Simulation summary

crystal  case  method  remark  E_a for desorption of the gaseous product (Arrhenius, 250 °C) [eV]  base-10 logarithm of the product desorption rate constant in s⁻¹ at 250 °C
methylated amorphous SiO2 (a model of SiOCH), with 2.8 Si-CH3 and 1.4 OH per nm²  reaction O-H* + Zr(NMe2)4 → O-Zr(NMe2)3* + HNMe2 (Zr(NMe2)4 = tetrakis(dimethylamido)zirconium), 1.45 nm² cell, gas at 10 Pa  transition-state theory on rev-vdW-DF2//r²SCAN+rVV10  not checked against measurements; an upper limit; one patch of a glass that a learned potential made; the slab may have a lower form  0.51  12.6